{"compound": "rhombohedral MgHg6Se5Te2", "space_group": "R3m, rhombohedral", "system": "-2.4% biaxial strain in the (0001) plane, other dimensions held", "method": "DFT (r2SCAN)", "ΔE vs. the undeformed cell [meV per atom]": 12.45, "avg. in-plane stress (+ = tension) [GPa]": -2.829}
{"compound": "monoclinic SrSnHgO2Cl2", "space_group": "Cm, monoclinic", "method": "MACE-MPA-0 (machine-learned potential)", "bulk modulus B_0 [GPa]": 33}
{"compound": "orthorhombic BaPbTi2O6", "space_group": "Pmm2, orthorhombic", "method": "optB88-vdW", "remark": "doubtful: it includes the strain energy of another functional's geometry", "ΔH_f [eV/atom]": -3.1}
{"compound": "monoclinic Cd2Si2P3Sb", "space_group": "C2, monoclinic", "method": "DFT-PBEsol", "calculated band-gap energy [eV]": 0.8}
{"compound": "tetragonal Mg5HgO6", "space_group": "P4/mmm, tetragonal", "method": "DFT-PBEsol", "remark": "without LO-TO splitting", "ω_max(Γ) [1/cm]": 647}
{"compound": "Rb2Cu2SSe", "space_group": "Amm2", "method": "TASK", "electron band mass [mₑ]": 0.44}
{"compound": "monoclinic Ba3SrZn2Bi2Sb2", "space_group": "Pm, monoclinic", "method": "DFT-PBEsol", "average volume per atom [Å^3/atom]": 35}
{"compound": "orthorhombic HfIrCu", "space_group": "Cmcm, orthorhombic", "method": "PET-MAD-S 1.6 (machine-learned potential)", "average volume per atom [Å^3/atom]": 16}
{"compound": "monoclinic Rb4Pd2As3P", "space_group": "Pm, monoclinic", "method": "DFT-PBEsol", "electron band mass [mₑ]": 0.40}
{"compound": "monoclinic PbCd3TeSSe2", "space_group": "Cm, monoclinic", "method": "EV93", "calculated band-gap energy [eV]": 1.7}
{"compound": "cubic MgZrRhCu", "space_group": "F-43m, cubic", "method": "PET-OMat-S (machine-learned potential)", "min. optical phonon freq. at Γ (imag. as negative) [1/cm]": 103.6}
{"compound": "In4GaSb5", "space_group": "Imm2", "system": "-1.2% biaxial strain in the (001) plane", "method": "TPSSh", "calculated direct band gap [eV]": 0.178, "experiment": "unstrained Ga0.2In0.8Sb (alloy, F-43m): band gap = 0.23 eV (polycrystal, 300 K, electrical and optical)"}
{"compound": "orthorhombic SrMg2Si2O7", "space_group": "Imm2, orthorhombic", "method": "DFT-PBEsol", "elastic Debye temperature θ_D [K]": 632.3}
{"compound": "RbAlF4", "space_group": "P4/mmm", "method": "r2SCAN+SOC", "calculated band-gap energy [eV]": 8.1}
{"compound": "Ba3SrZnAu", "space_group": "Pmm2", "method": "DFT (r2SCAN)", "remark": "doubtful: the cell and its end members may not have kept one structure", "excess enthalpy over a mechanical mixture of P4/mmm Sr4ZnAu and P4/mmm Ba4ZnAu [meV per atom]": 0.062}
{"compound": "Ru4CoAl5", "space_group": "P4/mmm", "method": "DFT (LDA)", "ΔH_f [eV/atom]": -0.6}
{"compound": "trigonal Ti5VAl2C4", "space_group": "P3m1, trigonal", "method": "DFT (r2SCAN)", "ΔH_f [eV/atom]": -0.9}
{"compound": "orthorhombic WMoRu3Rh3", "space_group": "Amm2, orthorhombic", "method": "DFT-PBEsol", "bulk modulus B_0 [GPa]": 326}
{"compound": "tetragonal LaAsTe", "space_group": "P4/nmm, tetragonal", "method": "DFT (r2SCAN)", "calculated band-gap energy [eV]": 0.0}
{"compound": "monoclinic CdZn2S3", "space_group": "Cc, monoclinic", "method": "DFT (r2SCAN)", "average volume per atom [Å^3/atom]": 21}
{"compound": "Hf3Ni", "space_group": "P4/mmm", "method": "hybrid DFT (HSE06)", "calculated band-gap energy [eV]": 0.0}
{"compound": "cubic Ba2LuAsO6", "space_group": "Fm-3m, cubic", "method": "DFT-PBEsol", "ΔH_f [eV/atom]": -2.7}
{"compound": "tetragonal Cd2ZnSeTe2", "space_group": "I-4m2, tetragonal", "method": "PBEsol+D3", "min. optical phonon freq. at Γ (imag. as negative) [1/cm]": 35.70}
{"compound": "hexagonal YSH", "space_group": "P6_3/mmc, hexagonal", "method": "DFT (r2SCAN)", "min. optical phonon freq. at Γ (imag. as negative) [1/cm]": 126.1}